formula & space group & functional & result \\
\hline
Sr2RhAg & Amm2 & r2SCAN & average QTAIM charge of Sr 1.27 e; average QTAIM charge of Rh -1.51 e; average QTAIM charge of Ag -1.03 e \\
monoclinic KAuH & C2/m, No. 12 & r2SCAN & average QTAIM charge of K 0.81 e; average QTAIM charge of Au -0.45 e; average QTAIM charge of H -0.37 e \\
CrV2Se6 & C2/m & r²SCAN+rVV10 & average QTAIM charge of Cr 1.19 e; average QTAIM charge of V 1.40 e; average QTAIM charge of Se -0.67 e \\
Be2(BO3)(OH)·H2O & P1 & r²SCAN+rVV10 & average QTAIM charge of Be 1.76 e; average QTAIM charge of H 0.64 e; average QTAIM charge of B 2.43 e; average QTAIM charge of O -1.57 e \\
1T-Gd₂CCl₂ & - & r²SCAN+rVV10 & average QTAIM charge of Gd 1.81 e; average QTAIM charge of C -2.14 e; average QTAIM charge of Cl -0.74 e \\
rhombohedral ScMg₂Au₄Al & R3̄m, No. 166 & r2SCAN & average QTAIM charge of Sc 1.66 e; average QTAIM charge of Mg 1.62 e; average QTAIM charge of Au -1.63 e; average QTAIM charge of Al 1.60 e \\
orthorhombic Y₂PdZn₅ & Cmcm, No. 63 & r2SCAN & average QTAIM charge of Y 1.70 e; average QTAIM charge of Pd -1.43 e; average QTAIM charge of Zn -0.40 e \\
Ca2Ir3Sn5 & Cmc21 & r2SCAN & average QTAIM charge of Ca 1.37 e; average QTAIM charge of Ir -1.50 e; average QTAIM charge of Sn 0.35 e \\
orthorhombic Ta₂VB₄ & Immm, No. 71 & r2SCAN & average QTAIM charge of Ta 1.13 e; average QTAIM charge of V 1.30 e; average QTAIM charge of B -0.89 e \\
monoclinic Zr₂NiGeSi & C2/m, No. 12 & r2SCAN & average QTAIM charge of Zr 1.44 e; average QTAIM charge of Ni -0.76 e; average QTAIM charge of Ge -0.75 e; average QTAIM charge of Si -1.37 e \\
triclinic C₉H₁₂OS₅ & P1̄, No. 2 & r²SCAN+rVV10 & average QTAIM charge of C -0.03 e; average QTAIM charge of H 0.06 e; average QTAIM charge of O -1.13 e; average QTAIM charge of S 0.14 e \\
tetragonal CuMnIO₆ & P4₂nm, No. 102 & r2SCAN & average QTAIM charge of Cu 1.29 e; average QTAIM charge of Mn 1.89 e; average QTAIM charge of I 3.44 e; average QTAIM charge of O -1.10 e \\
Ca2FeRh2 & Immm & r2SCAN & average QTAIM charge of Ca 1.32 e; average QTAIM charge of Fe 0.05 e; average QTAIM charge of Rh -1.34 e \\
tetragonal Hf₅CrSb₂ & I4/mcm, No. 140 & r2SCAN & average QTAIM charge of Hf 0.96 e; average QTAIM charge of Cr -1.41 e; average QTAIM charge of Sb -1.69 e \\
orthorhombic Y₂Zn₃Sn & Fmmm, No. 69 & r2SCAN & average QTAIM charge of Y 1.59 e; average QTAIM charge of Zn -0.64 e; average QTAIM charge of Sn -1.26 e \\
monoclinic C₁₀H₈Cl₂CuN₂ & C2/c, No. 15 & r²SCAN+rVV10 & average QTAIM charge of N -1.30 e; average QTAIM charge of H 0.10 e; average QTAIM charge of Cu 1.06 e; average QTAIM charge of C 0.20 e; average QTAIM charge of Cl -0.65 e \\